Computed values

Crystal	Symmetry	System	Theory	Remark	Result
Ge adatom on Fe(100)	-	-	RPBE	not checked against measurements	adsorption energy from the free atom (negative if bound) -4.448 eV
reaction Rh(CH3C(O)CHC(CH2)O)(acac)2* → Rh(acac)2* + CH3C(O)CHC(CH2)O* on Rh(111) precovered with 23.5 B per nm²	-	1.57 nm² cell, acac: acetylacetonate	harmonic transition-state theory on r2SCAN+rVV10//rev-vdW-DF2	the same calculation in rev-vdW-DF2 missed its lab check on clean surfaces' barriers; the surface itself rearranges; the layer rearranges into a higher form than its reference, and a lower one may exist; the layer has a lower arrangement that the search missed; the energy of spin polarization is rev-vdW-DF2's; counts from the reactant's rearranged layer; the search may have missed a lower arrangement of the layer; the slab's lower magnetic state isn't used	log10 of the backward rate constant in s⁻¹ (300 °C, per site at unit coverages) -13.9
amorphous Ga₂O₃ (a-Ga₂O₃)	-	Ga atom (with a share of the trapped electrons; neighbours O at 1.87, 1.89 and 1.89 Å; nearest metal Ga at 2.41 Å; 3.21 Å from the defect) at interstitial H (charge -1; as a hydroxyl; nearest metals Ga at 2.4 Å, Ga at 2.6 Å, Ga at 2.6 Å, Ga at 2.7 Å and Ga at 2.8 Å)	HSE06 on r2SCAN geometries	such values missed their lab check; a learned potential made the glass; metals trap two of the electrons; includes a lasting rearrangement of the glass	quadrupole coupling C_Q of ⁷¹Ga -23.4 MHz; field-gradient asymmetry η 0.54
α-Al2O3	R-3c	P on Al's site, charge -4, C1 symmetry	HSE06 at r2SCAN's lattice	-	bond length P-O (the shortest at the defect) 1.795 Å
rhombohedral LaAlO3	R-3c	Mg on Al's site next to a vacancy of Al, in its lowest form at each charge	hybrid DFT (HSE06)	rough, as the host's stress is far from linear; the pair may not be bound; not checked against measurements	transition level above the valence band top at a hydrostatic volume change of -1.5% (-2/-4) 1.574 eV; transition level above the valence band top at a hydrostatic volume change of +1.5% (-2/-4) 1.487 eV; transition level above the valence band top at +2% biaxial strain in the (001) plane (-2/-4) 1.450 eV; transition level above the valence band top at -1% strain under uniaxial stress along [100] in the most favourable orientation (-2/-4) 1.447 eV; transition level above the valence band top at +1% strain under uniaxial stress along [100] in the most favourable orientation (-2/-4) 1.490 eV
third transition state in the aqueous cleavage of the Si-O bond of Si(OH)3-OSn(OH)3 (a cluster model of a silicate of Sn) by water	-	3 further explicit waters, in pure water, associative path; at this point: Si-O breaks	B3LYP-D4/C-PCM	-	Si-O distance (bond to the leaving group) 2.262 Å; magnitude of the imaginary frequency 149 cm-1
amorphous In-Zn-O with In:Zn = 1:1	-	O atom (bonded to 1 In and 3 Zn at 1.91 to 2.17 Å), non-defective cell, melt-quench realization 5	DFT (r2SCAN)	such values missed their lab check; a learned potential made the glass	quadrupole coupling C_Q of ¹⁷O 1.81 MHz; field-gradient asymmetry η 0.65
N on O's site with added H near the interface of amorphous Al2O3 on ZnO(11-20)	-	distance from interface 1 into the ZnO: 2.3 Å	hybrid DFT (HSE06)	one site in one model; the passivant doesn't stay bonded at the defect; not checked against measurements	binding energy (positive if bound) relative to a free H atom (charge +3 before and after) 3.57 eV; binding energy (positive if bound) relative to a free H atom (charge +1 before and after) 4.20 eV